DFT results

DFT (r2SCAN) predicts that a Si-for-Zr substitution (SiZr) in m-zirconia (N↑ − N↓ equivalent to 1 μB at q = +1 and 0 μB at q = 0, higher-lying local minimum at q = 0) (remark: it has rearranged away from the named sites; the host also self-traps holes; such energies were too low in their lab check) has a vertical photoionization energy for hole emission from charge state +1 of 1.74 eV.
transition-state theory on r2SCAN+rVV10 gives the reaction O-H* + MoCl5 → O-MoCl4* + HCl at a full inhibitor layer of hexafluoroacetylacetone (enol) (bound by Hhfac + OH* → C5HO2F6* + H2O; 2.7 per nm²) on amorphous Al2O3 with 7.2 OH per nm² (1.11 nm² cell, gas at 10 Pa) (remark: not checked against measurements; one patch of a glass that a learned potential made; the slab has a lower form; with estimated vibrations) an Arrhenius Ea of the reaction from the adsorbed state at 400 °C of 2.07 eV, a log10 of the frequency factor for reaction of the adsorbed molecule in s⁻¹ at 400 °C of 10.3, a log10(k/s⁻¹) from the adsorbed state at 400 °C of -5.2, a log10 of the backward rate constant (s⁻¹) at 400 °C of 9.4 and a log10 of the reaction probability per surface collision at 400 °C of -19.1.
r2SCAN+rVV10 gives a top La atom (originally bonded to 9 F) carrying 1 PMe3 on LaF3(0001) slab (1.33 nm^2 surface supercell) a Bader charge on La of 2.34 e, a sum of the Bader charges of the ligands of 0.11 e, a displacement of the La atom toward the vacuum of 0.06 Å, a shortest surface bond of the La atom of 2.41 Å and a remaining surface coordination of the La atom, ligands excluded of 9.
r2SCAN+rVV10 gives Cu_Zr point defect in suspended monolayer 1T-ZrS2 (remark: such values missed their lab check) a (−1/0) defect level above the top of the valence band of 0.59 eV, a (−1/0) defect level below the bottom of the conduction band of 0.95 eV, a Fermi-level position of the 0/-1 charge-state transition, with the vacuum level as zero of -6.21 eV, a (−2/−1) defect level above the top of the valence band of 1.27 eV, a (−2/−1) defect level below the bottom of the conduction band of 0.27 eV and a Fermi-level position of the -1/-2 charge-state transition, with the vacuum level as zero of -5.53 eV.
r2SCAN on HSE06 geometries predicts that interstitial Os in diamond cubic Si in Fd-3m (charge 0, spin 1, about Td symmetry, nucleus: Si with 4 Si at 2.35 to 2.36 Å, 4.51 Å from the atom with the most spin, mean of 12 alike) (remark: the isotropic part lacks core polarization) has an A_iso(²⁹Si) of -12.4 MHz and an A_dip(²⁹Si) (A∥ = A_iso + 2A_dip) of -0.83 MHz.
rev-vdW-DF2 predicts that the band of the O-H stretch of weakly hydrogen-bonded OH bonded to Ga (6 modes per cell) on GaN(10-10) fully covered with Ga–OH and N–H groups (one adsorbate per top-layer Ga or N) (supercell cross-section 1.0 nm²) (remark: not checked against measurements) has an IIR per cell (E ⊥ surface) of 57 km/mol.
DFT (LDA) predicts that Mg-substituted wurtzite Al0.67Sc0.33N, 6.25% on cation sites, with 2.08% of N sites vacant to compensate (zero stress, one Al29Sc16Mg3N47 special quasirandom structure (SQS)) (remark: the same calculation in r2SCAN+rVV10 missed its lab check) has an ion-clamped dielectric constant perpendicular to c of 5.49 and a high-frequency dielectric constant parallel to the c axis of 5.87.
r2SCAN+rVV10//rev-vdW-DF2 gives the reaction CoCp(CO)2* + O* → Co(cyclo[CCHCHCHCH])(CO)2* + OH* on Co(0001) (remark: this method puts whole depositions too far uphill; its magnetic state may differ from rev-vdW-DF2's) a reaction energy for separately adsorbed reactants and products of 0.11 eV.
hybrid DFT (HSE06) predicts that interstitial F in amorphous InGaZnO4 (at a site where it rests at charge -1 as a fluoride ion, with F bonded to Zn at 1.99 Å, Zn at 2.08 Å, Zn at 2.44 Å, Fermi level at the conduction band minimum, against ½F2) (remark: a learned potential made the glass; not checked against measurements; one site in one model) has a defect formation energy, q = -1 of -2.94 eV.
ωB97X-D3(BJ) predicts that the reactant complex for WCl5 + B(OH)(OSiH3)2 → W(OB(OSiH3)2)Cl4 + HCl in the gas phase (doublet; second reactant: a molecular model of boron's hydroxyl; surface modeled: silica) has a H–Cl separation for the bond created by the reaction of 2.82 Å and a Mayer bond index of the H-Cl bond that the reaction creates of 0.00.
optB88-vdW//rev-vdW-DF2 gives the reaction NH2N* → NHN* + H* on W(110) (remark: the same calculation in rev-vdW-DF2 missed its lab check) an activation barrier relative to the adsorbed reactant of 1.17 eV.
LAK on r2SCAN geometries gives an In atom (neighbours O at 2.01, 2.11, 2.12, 2.14 and 2.21 Å; nearest metal In at 3.15 Å; 5.15 Å from the defect) at an O vacancy (charge +1; the missing O was bonded to 1 In and 2 Zn; nearest metals Zn at 1.8 Å, In at 2.0 Å, Zn at 2.3 Å, In at 3.1 Å and In at 3.6 Å) in amorphous oxide of In and Zn in the atomic ratio 5:1 (remark: not checked against measurements; a learned potential made the glass; it may ionize in a larger cell; the isotropic part lacks core polarization; this form is never the stable one in HSE06) an isotropic part of the ¹¹⁵In hyperfine tensor of 56.7 MHz, a principal hyperfine parameter Aii of ¹¹⁵In (smallest in magnitude) of 53.9 MHz, an intermediate-magnitude principal value of the ¹¹⁵In hyperfine tensor of 54.3 MHz and a strongest principal hyperfine coupling to the indium-115 nucleus of 61.9 MHz.